Si₂=Se• centre in place of the Si₂=N• dangling bond near the interface of Si3N4 on the polar faces of Al0.25Ga0.75N, interface 1, a-Si3N4 on the metal face of Al0.25Ga0.75N(0001), 3.3 Å into the Si3N4 / TASK (remark: one site in one model; includes a wider rearrangement of the stack; the same calculation in HSE06 missed its lab check) / transition level above valence band of Al0.25Ga0.75N (0/-2): 3.56 eV
N at the Σ3 (112)[1-10] symmetric tilt grain boundary (coherent twin) in bcc W, interstitial, 8.13 solute atoms per nm² / PBEsol+SOC + Landauer transport (remark: the same calculation in r2SCAN missed its lab check on pure metals' clean boundaries; may not be converged) / specific resistance added to the clean boundary's: 0.45 fΩ m² / specific resistance: 1.64 fΩ m² / mean electron reflection probability: 56.1 % / Landauer conductance per area: 0.3428 ×10¹⁵ S/m²